Simulation summary

We ran r2SCAN on HSE06 geometries on a nitrogen–lanthanum defect pair (N_O–La_Hf) in monoclinic hafnium dioxide [No. 14] (charge -1, spin 1/2, on the O site with 4 Hf at a mean 2.20 Å, about C1 symmetry, nucleus: Hf with 6 O at 2.05 to 2.24 Å and 1 N at 2.24 Å, 2.24 Å from the atom with the most spin) (remark: this charge is never the stable one) and found that its integrated spin magnetization in the atom's Voronoi volume is -0.006 electrons.
When a hydrogen–oxygen defect pair (Hᵢ–O_As) in gallium(III) arsenide (charge +1, spin 1/2, about Cs symmetry, nucleus: Ga with 4 As at 2.45 Å, 3.93 Å from the atom with the most spin, mean of 2 alike) is calculated with r2SCAN on HSE06 geometries (remark: this charge is never the stable one), the integrated spin magnetization in the atom's Voronoi volume is 0.022 electrons.
When W on Ge's site in diamond-cubic Ge [Fd-3m] (at the measured lattice, charge -1, spin 1/2, about D2d symmetry, nucleus: Ge with 4 Ge at 2.44 to 2.46 Å, 4.01 Å from the atom with the most spin, mean of 8 alike) is calculated with PBEsol on HSE06 geometries, the integrated spin magnetization in the atom's Voronoi volume is 0.004 electrons.
We ran HSE06 on C on Si's site next to Cl on C's site in 4H-SiC [P63mc] (4H polytype, charge +2, spin 1/2, on the hexagonal site of Si and the quasi-cubic site of C, about Cs symmetry, nucleus: Si with 4 C at 1.88 to 1.94 Å, 3.06 Å from the atom with the most spin, mean of 2 alike) and found that its integrated spin magnetization in the atom's Voronoi volume is 0.019 electrons, its atomic s spin population ρs (PAW sphere) is 0.003 electrons, its p-projected spin magnetization within the atom's PAW sphere is 0.004 electrons and its d-projected spin magnetization within the atom's PAW sphere is 0.002 electrons.
We ran PBEsol on HSE06 geometries on a hydrogen–yttrium defect pair (Hᵢ–Y_Zr) in monoclinic zirconium oxide (charge -1, spin 1/2, about C1 symmetry, nucleus: Zr with 7 O at 2.14 to 2.26 Å and 1 H at 2.35 Å, with the most spin) (remark: this charge is never the stable one) and found that its integrated spin magnetization in the atom's Voronoi volume is 0.269 electrons.
We ran DD-PBE0 on HSE06 geometries on a silicon–oxygen defect pair (Si_Ga–O_P) in gallium(III) phosphide (charge -1, spin 1/2, about C1 symmetry, nucleus: Ga with 3 P at 2.42 to 2.57 Å and 1 Ga at 2.81 Å, with the most spin) (remark: this charge is never the stable one) and found that its integrated spin magnetization in the atom's Voronoi volume is 0.166 electrons.
When an oxygen–tellurium defect pair (Oᵢ–Te_Si) in elemental silicon (charge +1, spin 1/2, about Cs symmetry, nucleus: Te with 4 Si at 2.58 to 2.68 Å, part of the defect, 2.68 Å from the atom with the most spin) is calculated with PBEsol on HSE06 geometries (remark: probably depends on the cell's size), the integrated spin magnetization in the atom's Voronoi volume is 0.025 electrons.
We ran r2SCAN on HSE06 geometries on an yttrium–silicon defect pair (Y_La–Si_La) in hexagonal lanthanum(III) oxide (charge 0, spin 1/2, about Cs symmetry, nucleus: La with 7 O at 2.35 to 2.75 Å, 6.64 Å from the atom with the most spin, mean of 2 alike) (remark: this charge is never the stable one) and found that its integrated spin magnetization in the atom's Voronoi volume is 0.004 electrons.
When a carbon–carbon defect pair (C_O–C_O) in hafnium zirconate [No. 7] (polar orthorhombic phase, Hf and Zr in alternate (001) planes, charge -1, spin 1/2, on the O site with 2 Hf and 2 Zr at a mean 2.19 Å and the O site with 2 Hf and 2 Zr at a mean 2.19 Å, about C1 symmetry, nucleus: Hf with 6 O at 2.05 to 2.26 Å and 1 C at 2.33 Å, 3.57 Å from the atom with the most spin) is calculated with HSE06 (remark: this charge is never the stable one), the integrated spin magnetization in the atom's Voronoi volume is 0.051 electrons, the atomic s spin population ρs (PAW sphere) is 0.002 electrons, the p-projected spin magnetization within the atom's PAW sphere is 0.002 electrons and the d-projected spin magnetization within the atom's PAW sphere is 0.039 electrons.
When niobium replacing aluminum (Nb_Al) in α-aluminium oxide (charge +1, spin 1/2, about C1 symmetry, nucleus: Nb with 6 O at 1.90 to 2.09 Å, part of the defect and with the most spin) is calculated with PBEsol on HSE06 geometries, the integrated spin magnetization in the atom's Voronoi volume is 0.730 electrons.
We ran DD-PBE0 on HSE06 geometries on a hydrogen–yttrium defect pair (Hᵢ–Y_Hf) in hafnium orthosilicate [No. 141] (charge -1, spin 1/2, about C1 symmetry, nucleus: Y with 8 O at 2.22 to 2.41 Å and 1 H at 2.71 Å, part of the defect, 2.71 Å from the atom with the most spin) (remark: this charge is never the stable one) and found that its integrated spin magnetization in the atom's Voronoi volume is -0.004 electrons.
We ran r2SCAN on HSE06 geometries on a sodium–aluminum defect pair (Naᵢ–Al_Si) in α-quartz silicon dioxide (charge -1, spin 1/2, about C1 symmetry, nucleus: Si with 4 O at 1.65 to 1.78 Å, with the most spin) (remark: this charge is never the stable one) and found that its integrated spin magnetization in the atom's Voronoi volume is 0.544 electrons.